{"compound": "Si-N bond breaking by H3PO4(aq) in SiCN modeled as a SiF3-NHSi(CH3)3 cluster", "system": "3 further explicit waters, etchant at 1 mol/L, associative path", "method": "ωB97M-V/SMD//B3LYP-D4", "remark": "this method missed its lab check; no saddle was found, so a constrained structure stands in for it", "Gibbs energy of the fifth transition state relative to the separated reactants (Si-N breaks, 25 °C) [kJ/mol]": 27.0}